We ran HSE03 on MgZrPd2 in P63/mmc and found that its density of states within about 0.2 eV of the Fermi energy is 0.539 states/eV per atom and its total energy with respect to the Fm-3m structure is 43.11 meV/atom.
We ran BLYP on Lu2AuCu in Pmc21 and found that its density of states within about 0.2 eV of the Fermi energy is 0.772 states/eV per atom.
When B2 RhAl in Pm-3m is calculated with AM05, the density of states within about 0.2 eV of the Fermi energy is 0.298 states/eV per atom and the Fermi velocity averaged over the Fermi surface is 5.371 10⁵ m/s.
When TiAl3-type VPd3 is calculated with DFT-r2SCAN, the density of states within about 0.2 eV of the Fermi energy is 0.812 states/eV per atom, the Fermi velocity averaged over the Fermi surface is 3.342 10⁵ m/s, the spin polarization near the Fermi level is 42.40 % and the max. atomic spin moment ms is 1.472 Bohr magnetons.
When Pt4Au3Sn in I4/mmm (keeping the Pt4Cu3Sn lattice) is calculated with DFT-PBEsol, the density of states within about 0.2 eV of the Fermi energy is 0.321 states/eV per atom.
When Ni5Au3 in Cmmm is calculated with HSE12s (remark: doubtful: the cell isn't fully relaxed), the density of states within about 0.2 eV of the Fermi energy is 0.250 states/eV per atom, the spin polarization near the Fermi level is -8.13 % and the max. atomic spin moment ms is 1.040 Bohr magnetons.
We ran LAK on TaWMo2C4 in P3m1 (at 4.5 GPa) and found that its density of states within about 0.2 eV of the Fermi energy is 0.312 states/eV per atom.
When BaCa2Cu2Ga2 in R-3m is calculated with vdW-DF (remark: doubtful: it relaxed to a cell whose proportions differ from the given one's by over 8%), the density of states within about 0.2 eV of the Fermi energy is 0.793 states/eV per atom.